{"formula": "AgCuS", "sg": "No. 63", "case": "(100) surface plane, slab thickness = 3.9 Å", "xc": "SevenNet-0 (machine-learned potential)", "surface energy [J/m2]": 0.17}
{"formula": "ordered Hf0.75Zr0.25O2", "sg": "No. 121", "case": "neutral Vac_Hf (site 2 of 2), simulation box of 24 atoms", "xc": "DFT-PBEsol", "mean outward shift of the defect site's first shell of neighbours [Å]": 0.280, "largest shift of a host atom [Å]": 0.376}
{"formula": "Mo2Ta2CN3", "sg": "No. 156", "case": "neutral Vac_N (site 2 of 3), supercell size: 32 atoms, reference: pure elements", "xc": "DFT-PBE", "formation energy [eV]": 3.05}
{"formula": "CaCdBi4O12", "sg": "No. 6", "case": "neutral Vac_O (site 2 of 8), supercell size: 36 atoms, reference: pure elements", "xc": "MACE-MPA-0 (machine-learned potential)", "formation energy [eV]": 0.73}
{"formula": "Sn4As3", "sg": "No. 166", "xc": "DFT-PBE", "remark": "doubtful", "density of states within about 0.2 eV of the Fermi level [states/eV per atom]": 0.348}
{"formula": "MoRuAl4", "sg": "Cmmm", "case": "(100) surface, 6.8 Å film", "xc": "DFT-PBE", "mean distance to the nearest neighbour [Å]": 2.622, "distance between the film's outermost nuclei [Å]": 4.677, "shortest distance between two atoms [Å]": 2.501}
{"formula": "PtPdSi", "sg": "No. 216", "case": "(110) surface plane, slab thickness = 6.1 Å", "xc": "PET-OMat-S (machine-learned potential)", "surface energy [J/m2]": 1.20}
{"formula": "VNbN2", "sg": "No. 36", "case": "(110) surface plane, slab thickness = 7.9 Å", "xc": "DFT-PBEsol", "surface energy [J/m2]": 3.28}
{"formula": "ordered In0.875Al0.125N", "sg": "No. 111", "case": "neutral H_i, simulation box of 32 atoms", "xc": "DFT-PBE", "calculated gap between filled and empty levels [eV]": 0.000}
{"formula": "ZrTiSeTe3", "sg": "No. 6", "case": "Sb_Te (site 3 of 6), doped with 16.7% antimony", "xc": "DFT (LDA)", "density of states within about 0.4 eV of the Fermi level [states/eV per atom]": 0.472}
{"formula": "Li2GaAlO4", "sg": "No. 12", "case": "(010) surface plane, slab thickness = 5.7 Å", "xc": "PBE+D3(BJ)", "remark": "doubtful: it includes the strain energy of another functional's geometry", "surface energy [J/m2]": 2.05}
{"formula": "CaF2", "case": "(111)-oriented slab, ≈9-Å-thick layer", "xc": "hybrid DFT (HSE06)", "calculated band gap [eV]": 8.61}